{"compound": "NbCoSn", "space_group": "F-43m", "system": "(110) face, 6.2 Å thin film", "method": "DFT (PBEsol)", "work function [eV]": 4.4}